Simulation summary

formula  symmetry  system  method  result
AlGaAg₂O₄  P3̄m1  temperature: 300, bands: hse06, carriers: holes, doping: 19  AMSET (r2SCAN's bands fitted to HSE06's, with spin-orbit coupling)  p-type Seebeck coefficient S (10¹⁹ cm⁻³, 300 K, AMSET) 542 μV/K; AMSET-calculated p-type power factor maximized over carrier concentration at room temperature 71.6 μW/(cm K²); maximum p-type power factor along the best axis at room temperature from AMSET 86.8 μW/(cm K²); AMSET peak σS² along the most favorable axis divided by σS² along the least favorable axis at equal p-type doping and 300 K 2.1; ZT_max (p-type, T = 300 K, κph assumed) 1.04
CdLaAsO  P4/nmm  temperature: 300, bands: hse06, carriers: holes, doping: 19  AMSET without the carriers' screening of phonons (r2SCAN's bands fitted to HSE06's, with spin-orbit coupling)  p-type Seebeck coefficient S (10¹⁹ cm⁻³, 300 K, AMSET) 208 μV/K; AMSET-calculated p-type power factor maximized over carrier concentration at room temperature 4.3 μW/(cm K²); maximum p-type power factor along the best axis at room temperature from AMSET 6.1 μW/(cm K²); AMSET peak σS² along the most favorable axis divided by σS² along the least favorable axis at equal p-type doping and 300 K 7.8; ZT_max (p-type, T = 300 K, κph assumed) 0.10
aluminum monosulfide  P6₃/mmc  temperature: 300, carriers: holes, doping: 19  AMSET in r2SCAN  p-type Seebeck coefficient S (10¹⁹ cm⁻³, 300 K, AMSET) 401 μV/K
MoTeSe  P3̄m1  -  AMSET without the carriers' screening of phonons (r2SCAN's bands fitted to HSE06's, with spin-orbit coupling)  p-type Seebeck coefficient S (10¹⁹ cm⁻³, 300 K, AMSET) 378 μV/K; Fröhlich scattering rate for holes in the pristine material at room temperature 7.9 per ps; Fröhlich scattering fraction for holes in the impurity-free crystal at room temperature 45 %